{"formula": "Zr2Ru4PbSn", "sg": "P4/mmm", "case": "(113) surface", "xc": "r²SCAN", "surface energy [J m-2]": 2.10}
{"formula": "monoclinic Os4ZnGa6Si", "sg": "P2, no. 3", "case": "(100) facet", "xc": "r²SCAN", "remark": "may be polar", "surface energy [J m-2]": 1.82}
{"formula": "cubic TlMoO3", "sg": "Pm-3m, no. 221", "case": "(221) facet", "xc": "r2SCAN+rVV10", "surface energy [J m-2]": 0.93}
{"formula": "Ba4Al6O12Te", "sg": "I-43m", "case": "(310) surface", "xc": "r²SCAN", "remark": "perhaps lowered by a distortion", "surface energy [J m-2]": 1.26}
{"formula": "trigonal TaNbC", "sg": "P3m1, no. 156", "case": "(01-11) facet", "xc": "r²SCAN", "surface energy [J m-2]": 2.58}
{"formula": "trigonal NiIr2O6", "sg": "P321, no. 150", "case": "(30-31) facet", "xc": "r²SCAN", "surface energy [J m-2]": 1.81}
{"formula": "orthorhombic neodymium iridate", "sg": "Imm2, no. 44", "case": "(110) facet", "xc": "r²SCAN", "surface energy [J m-2]": 1.23}
{"formula": "orthorhombic tetraphosphorus trisulfide diiodide", "sg": "Pnma, no. 62", "case": "(110) facet", "xc": "r2SCAN+rVV10", "surface energy [J m-2]": 0.17}
{"formula": "ZnGaO(BO3)", "sg": "Pnma", "case": "(210) surface", "xc": "r²SCAN", "surface energy [J m-2]": 0.74}
{"formula": "trigonal Ca2CuAl2Si3", "sg": "P3m1, no. 156", "case": "(0001) facet", "xc": "PBEsol", "surface energy [J m-2]": 1.02}
{"formula": "triclinic TlAgMg3Te5", "sg": "P1, no. 1", "case": "(32-2) facet", "xc": "r2SCAN+rVV10", "surface energy [J m-2]": 0.42}
{"formula": "monoclinic ordered Hf0.5Ti0.5O2", "sg": "P2/c, no. 13", "case": "(120) facet", "xc": "r²SCAN", "surface energy [J m-2]": 1.36}